First-principles data

We ran harmonic transition-state theory on RPBE//rev-vdW-DF2 on the reaction Mo(CH2CHCH2)(Cp)* → Mo(CH2CHCH2)* + (Cp)* on Mo(110) (remark: close to its periodic image, so may depend on the cell's size; DFT didn't follow the whole path) and found that its log10(kf/s⁻¹) at 200 °C is -1.7, its log10(kf/s⁻¹) at 300 °C is 0.8, its log10(kf/s⁻¹) at 400 °C is 2.5 and its log10 of the reverse rate constant in s⁻¹ at 300 °C, per site at unit coverages is 2.1.

We ran harmonic transition-state theory on rev-vdW-DF2 on the reaction Ru(C2H5)Cp(CO)2* → Ru(cyclo[CCHCHCHCH])(C2H5)(CO)2* + H* on Ru(0001) (remark: this method missed its lab check on barriers) and found that its log10(kf/s⁻¹) at 200 °C is 12.5, its log10(kf/s⁻¹) at 300 °C is 12.6, its log10(kf/s⁻¹) at 400 °C is 12.7 and its base-10 logarithm of the reactive sticking coefficient at 300 °C is 0.0.

We ran harmonic transition-state theory on r²SCAN+rVV10//rev-vdW-DF2 on the reaction AlI* → Al* + I* on Al-terminated θ-CuAl2(001) (remark: the same calculation in rev-vdW-DF2 missed its lab check on barriers) and found that its log10(kf/s⁻¹) at 200 °C is 10.5, its log10(kf/s⁻¹) at 300 °C is 10.8, its log10(kf/s⁻¹) at 400 °C is 11.0, its log10 of the reverse rate constant in s⁻¹ at 300 °C, per site at unit coverages is 7.7 and its base-10 logarithm of the reactive sticking coefficient at 300 °C is 0.0.

We ran harmonic transition-state theory on optB88-vdW//rev-vdW-DF2 on the dissociation step Al(N(CH3)2)Cl_ads → Al(N(CH3)2)_ads + Cl_ads at the Al/Co-terminated (110) face of CoAl (remark: the same calculation in rev-vdW-DF2 missed its lab check on barriers) and found that its log10(kf/s⁻¹) at 200 °C is 7.3, its log10(kf/s⁻¹) at 300 °C is 8.4, its log10(kf/s⁻¹) at 400 °C is 9.1 and its log10 of the reverse rate constant in s⁻¹ at 300 °C, per site at unit coverages is 9.0.

When cyclo[C(CH2)CHCHCHCH]* → cyclo[C(CH2)CCHCHCH]* + H* on Pt(111) is calculated with harmonic transition-state theory on optB88-vdW//rev-vdW-DF2 (remark: the same calculation in rev-vdW-DF2 missed its lab check on barriers), the log10(kf/s⁻¹) at 200 °C is -2.5, the log10(kf/s⁻¹) at 300 °C is 0.2, the log10(kf/s⁻¹) at 400 °C is 2.1, the log10 of the reverse rate constant in s⁻¹ at 300 °C, per site at unit coverages is 7.3 and the base-10 logarithm of the reactive sticking coefficient at 300 °C is 0.0.

When the reaction Rh(EtCp)* → Rh(cyclo[C(CHCH3)CHCHCHCH])* + H* on Rh(111) is calculated with harmonic transition-state theory on r²SCAN+rVV10//rev-vdW-DF2 (remark: the same calculation in rev-vdW-DF2 missed its lab check on barriers; the slab's lower magnetic state isn't used), the log10(kf/s⁻¹) at 200 °C is 5.7, the log10(kf/s⁻¹) at 300 °C is 6.9, the log10(kf/s⁻¹) at 400 °C is 7.7 and the log10 of the reverse rate constant in s⁻¹ at 300 °C, per site at unit coverages is 2.6.

When the reaction Ni(tmeda)Cl* → NiCl* + tmeda* on Ni/Si-terminated NiSi(111) (tmeda: tetramethylethylenediamine) is calculated with harmonic transition-state theory on rev-vdW-DF2 (remark: this method missed its lab check on barriers), the log10(kf/s⁻¹) at 200 °C is 8.9, the log10(kf/s⁻¹) at 300 °C is 9.8, the log10(kf/s⁻¹) at 400 °C is 10.4 and the log10 of the reverse rate constant in s⁻¹ at 300 °C, per site at unit coverages is 7.4.

When the elementary step CHOH* + * → HCO* + H* on TaSi2(10-12) with Si termination is calculated with harmonic transition-state theory on RPBE//rev-vdW-DF2 (remark: the surface itself rearranges), the log10(kf/s⁻¹) at 200 °C is 9.4, the log10(kf/s⁻¹) at 300 °C is 10.0, the log10(kf/s⁻¹) at 400 °C is 10.5 and the log10 of the reverse rate constant in s⁻¹ at 300 °C, per site at unit coverages is 4.8.